Q: What does PBEsol give for orthorhombic SnLiNO (No. 29)?
A: The volume is 12.9 Å³ per atom.

Task: estimate the MACE-MPA-0 (machine-learned potential) result for orthorhombic HfSrO₃ (No. 63) (+1% axial strain in the [100] direction).
Answer: volume 14.0 Å³ per atom

Task: estimate the PBEsol result for orthorhombic PtRu₃ (No. 44) (+2.25% equibiaxial strain in (001)).
Answer: volume 14.1 Å³ per atom

Q: What does PET-OMAD-S (machine-learned potential) give for trigonal ordered In₀.₅Ga₀.₅P₀.₅As₀.₅ (No. 156) (+2.25% axial strain in the [0001] direction)?
A: The volume is 24.4 Å³ per atom.